r²SCAN run on ScIrAu₂ (No. 123) finished: g(EF) = 0.17 per eV per atom
r2SCAN+rVV10 run on vanadium pentoxide (No. 62) finished: stiffness coefficient c11 = 30.1 GPa, stiffness coefficient c12 = 17.5 GPa, stiffness coefficient c13 = 11.1 GPa, stiffness coefficient c22 = 92.6 GPa, stiffness coefficient c23 = 28.3 GPa, stiffness coefficient c33 = 34.9 GPa
r²SCAN run on EuRu₂As₂ (No. 139) finished: ε1 at 633 nm = 5.1, imaginary part of the relative permittivity at 633 nm = 15
r2SCAN+rVV10 run on C₆H₁₆Cl₄N₂O₄Pd (No. 2) finished: mean Bader basin volume V_Bader of N = 11.8 Å3, mean Bader basin volume V_Bader of H = 4.5 Å3, mean Bader basin volume V_Bader of Pd = 20.5 Å3, mean Bader basin volume V_Bader of C = 7.1 Å3, mean Bader basin volume V_Bader of O = 16.8 Å3, mean Bader basin volume V_Bader of Cl = 30.8 Å3
r²SCAN run on MgWB₄ (No. 191) finished: average Mg Bader charge = 1.67 e, average W Bader charge = 1.20 e, average B Bader charge = -0.72 e
r²SCAN run on ZrTi₃N₄ (No. 65) finished: optical reflectivity R at 450 nm = 23 %, optical reflectivity R at 550 nm = 75 %, optical reflectivity R at 633 nm = 86 %, optical reflectivity R at 650 nm = 88 %
r2SCAN+rVV10 run on C₈H₈O₄F₂ (No. 2) finished: B/G ratio = 1.94, P-wave velocity VP = 4.05 km/s, speed of sound (transverse waves) = 2.24 km/s, mean sound speed = 2.49 km/s, Debye characteristic temperature = 358 K, theoretical minimum κL = 1.1 W m⁻¹ K⁻¹
r2SCAN+rVV10 run on C₁₆H₁₂CdN₁₀O₆ (No. 2) finished: density-of-states mass of conduction electrons = 6.7 m₀, effective conduction band density of states (300 K) = 4.4e+20 per cm³, energy offset of the second conduction band from the first = 0.04 eV, mh = 11 m₀, hole density-of-states effective mass = 8.1 m₀, effective valence band density of states (300 K) = 5.8e+20 per cm³